DFT results

Calculations on intermetallic ZrVAl (Imma) with r2SCAN yield a states at the Fermi level of 0.61 per eV per atom.
With r2SCAN, we obtain for intermetallic ScV2Ni9 (P4/mmm) a states at the Fermi level of 0.77 per eV per atom.
Calculations on Hf3Pd2Al4 (C2/m) with r2SCAN yield a states at the Fermi level of 0.57 per eV per atom.
With r2SCAN, we obtain for intermetallic Ir2ZrGa (I4/mmm) a states at the Fermi level of 0.23 per eV per atom.
With r2SCAN, we obtain for intermetallic SrAu8Al4 (I4/mmm) a states at the Fermi level of 0.33 per eV per atom.
Calculations on intermetallic V5Ga4 (I4/mmm) with r2SCAN yield a states at the Fermi level of 0.30 per eV per atom.
With r2SCAN, we obtain for intermetallic TiNi3Al2 (P4/mmm) a states at the Fermi level of 0.62 per eV per atom.
With r2SCAN, we obtain for Pd6Cu5Sb (palladium copper antimonide) (Cmmm) a states at the Fermi level of 0.30 per eV per atom.
With r2SCAN, we obtain for Zr3NiPt2Zn2Al (Amm2) a states at the Fermi level of 0.58 per eV per atom.
With r2SCAN+rVV10, we obtain for SrRhSb (strontium rhodium antimonide) (P2_1/c) a states at the Fermi level of 0.25 per eV per atom.
Calculations on Hf2TiNi2Pt2As4 (Pm) with r2SCAN yield a states at the Fermi level of 0.25 per eV per atom.
Calculations on Ba4AgI2Br (P2/m) with r2SCAN+rVV10 yield a states at the Fermi level of 0.51 per eV per atom.